DFT results

Formula	Symmetry	Case	Method	Remark	Result
C7H7ClO4	P-1	-	r2SCAN+D3(BJ)	doubtful	effective mass of electrons 6.62 mₑ
YSc<sub>3</sub>Pd<sub>8</sub>Cu<sub>4</sub>	Immm	-1.5% uniaxial strain along [001]	r2SCAN meta-GGA	-	average volume per atom 16 Å3/atom
CoNi<sub>2</sub>In<sub>3</sub>	P4/mmm	-	SevenNet-0 (machine-learned potential)	-	lowest optical-branch frequency at the BZ center (negative for an imaginary mode) 63.99 cm-1
CuZnAs	P63mc	-	DFT-LDA	doubtful: it includes the strain energy of another functional's geometry	formation energy from the elements 0.1 eV per atom